First-principles data

Boltzmann equation in the hybrid HSE06 predicts that Zn₄OSe₃ [P4̄3m] has a coherence (tunnelling) conductivity normalised to total κ_L at 300 K (HSE06 + BTE) of 2.07 %, a ratio of maximum to minimum directional lattice thermal conductivity at 300 K from the Boltzmann transport equation with HSE06 of 1.00, a min. principal κ_L (300 K, BTE, HSE06) of 8.07 W m⁻¹ K⁻¹, a mean relative phonon linewidth at 300 K (BTE, HSE06) of 1.41 %, a HSE06-BTE ⟨κ_l⟩ at 300 K of 8.07 W m⁻¹ K⁻¹ and an orientation-averaged phonon thermal conductivity at 300 K for a crystallite size of 20 nm, calculated with the HSE06 hybrid functional of 2.41 W m⁻¹ K⁻¹. r2SCAN with independent particles and HSE06's gap, at long wavelengths gives orthorhombic Zn₂BaAs₂ an independent-particle birefringence Δn in the long-wavelength limit of 0.116 and a static refractive index in the independent-particle approximation of 3.46.